First-principles data

- NaLiGa2Te4 [C2]: r²SCAN+rVV10 ρ 4.46 g/cm3, E_compound − E_competing phases 26 meV atom⁻¹, cohesive energy 3.04 eV atom⁻¹
- cubic copper(I) iodide [Fm-3m]: r2SCAN ρ 6.78 g/cm3, E_compound − E_competing phases 249 meV atom⁻¹, cohesive energy 2.54 eV atom⁻¹; vs measured: CuI (F-43m): cohesive energy = 2.65 eV per atom; CuI (cubic, F-43m): density = 5.62 g/cm³
- rhombohedral RbK2Au3Sb2 [R-3m]: r²SCAN+rVV10 ρ 6.88 g/cm3, E_compound − E_competing phases -13 meV atom⁻¹, cohesive energy 2.98 eV atom⁻¹
- β-zirconium tetrafluoride: r2SCAN ρ 4.53 g/cm3, E_compound − E_competing phases 6 meV atom⁻¹, cohesive energy 5.88 eV atom⁻¹; vs measured: density = 4.6 g/cm³ (289 K), cohesive energy = 5.85 eV per atom (heats of formation)
- tetragonal SrAu2Al2 [I4/mmm]: r2SCAN ρ 8.29 g/cm3, E_compound − E_competing phases -16 meV atom⁻¹, cohesive energy 3.85 eV atom⁻¹, DOS at the Fermi level 0.47 per eV per atom
- orthorhombic La2GaAl2Sn [Imm2]: r2SCAN ρ 5.59 g/cm3, E_compound − E_competing phases -17 meV atom⁻¹, cohesive energy 4.24 eV atom⁻¹, DOS at the Fermi level 0.33 per eV per atom
- orthorhombic NaPdGa [Pnma]: r2SCAN ρ 5.89 g/cm3, cohesive energy 3.10 eV atom⁻¹, DOS at the Fermi level 0.333 per eV per atom
- BaZn2Ge2 [I4/mmm]: r2SCAN ρ 6.35 g/cm3, E_compound − E_competing phases -32 meV atom⁻¹, cohesive energy 2.99 eV atom⁻¹, DOS at the Fermi level 0.16 per eV per atom
- hexagonal niobium monoselenide [P-6m2]: PBE ρ 7.94 g/cm3, E_compound − E_competing phases 217 meV atom⁻¹, cohesive energy 5.37 eV atom⁻¹, DOS at the Fermi level 0.73 per eV per atom
- tetragonal gold(I) chloride [I41/amd]: rev-vdW-DF2 ρ 7.68 g/cm3, E_compound − E_competing phases 10 meV atom⁻¹; vs measured: density = 7.81 g/cm³ (tetragonal)
- orthorhombic PbSn(CN2)2 [Pmc21]: r²SCAN+rVV10 ρ 5.55 g/cm3, E_compound − E_competing phases 85 meV atom⁻¹, cohesive energy 5.08 eV atom⁻¹
- beta-zirconium diiodide: rev-vdW-DF2 ρ 6.01 g/cm3, E_compound − E_competing phases -65 meV atom⁻¹
- monoclinic Zr(OH)2F2·5H2O [P2/c]: r²SCAN+rVV10 ρ 2.35 g/cm3, E_compound − E_competing phases 16 meV atom⁻¹, cohesive energy 4.12 eV atom⁻¹
- trigonal cesium antimony bromide [P-3m1]: r²SCAN+rVV10 ρ 4.41 g/cm3, cohesive energy 2.87 eV atom⁻¹
- orthorhombic PtSiS [Pca21]: r2SCAN ρ 8.65 g/cm3, E_compound − E_competing phases -66 meV atom⁻¹, cohesive energy 5.26 eV atom⁻¹
- kermesite (antimony oxysulfide) [P-1]: r²SCAN+D4 ρ 4.93 g/cm3; vs measured: density = 4.7 g/cm³ (kermesite)
- Ca4SbAsO [I4mm]: r2SCAN ρ 3.64 g/cm3, E_compound − E_competing phases 1 meV atom⁻¹, cohesive energy 4.28 eV atom⁻¹
- rucklidgeite (PbBi2Te4) [R-3m]: r²SCAN+rVV10 ρ 7.78 g/cm3, E_compound − E_competing phases -2 meV atom⁻¹, cohesive energy 2.94 eV atom⁻¹; vs measured: density = 7.93 g/cm³ (trigonal, X-ray density)
- orthorhombic YCoAl2 [Cmcm]: r2SCAN ρ 4.75 g/cm3, E_compound − E_competing phases 14 meV atom⁻¹, cohesive energy 4.50 eV atom⁻¹, DOS at the Fermi level 0.73 per eV per atom
- AcSbTe [I4/mmm]: rev-vdW-DF2 ρ 7.85 g/cm3, E_compound − E_competing phases 17 meV atom⁻¹, DOS at the Fermi level 0.22 per eV per atom
- cubic KAg3O2 [Fd-3m]: r2SCAN ρ 6.51 g/cm3, E_compound − E_competing phases 117 meV atom⁻¹, cohesive energy 2.93 eV atom⁻¹
- tetragonal RuBeGe [P4/nmm]: r2SCAN ρ 7.99 g/cm3, DOS at the Fermi level 0.09 per eV per atom
- monoclinic tellurium dioxide [C2/c]: PBEsol ρ 5.52 g/cm3; vs measured: TeO2 (paratellurite, P41212): density = 6 g/cm³ (293 K)
- rhombohedral SrHgO2 [R-3m]: r2SCAN ρ 6.58 g/cm3, E_compound − E_competing phases -161 meV atom⁻¹, cohesive energy 3.84 eV atom⁻¹